Calculated properties

PBEsol ΔSCF on HSE06 geometries run on a-Al2O3/a-InGaZnO4 stack, Al atom (bonded to 5 O at 1.75 to 2.15 Å and 1 Cl at 2.26 Å; bonded to the added Cl; 2.9 Å into the amorphous Al2O3 from the interface) at an O vacancy with added Cl (charge +1; 5.2 Å into the amorphous Al2O3 from the interface) in a stack (remark: atoms' shifts narrowly missed their lab check; one small model of the interface; the frozen core made Al's shifts 12% off in test molecules) finished: Al 2p binding energy shift with respect to the same atom without the defect = 0.57 eV, ΔEB^initial(Al 2p) vs. the same atom without the defect = 0.74 eV, screening part of the defect-induced Al 2p core-level shift (same atom, with vs. without the defect) = -0.17 eV
HSE06 run on monoclinic Hf0.5Zr0.5O2 (P21/c) alloyed with Y and Ta at 12.5% and 12.5% of the metal sites, respectively, zero external stress, random alloy modelled by one Hf12Zr12Y4Ta4O64 SQS finished: direction-averaged clamped-strain static permittivity = 18.9, smallest eigenvalue of the static εr tensor at zero strain change = 15.7, median principal value of the static relative permittivity tensor, constant strain = 19.5, highest principal component of the static clamped-strain permittivity = 21.6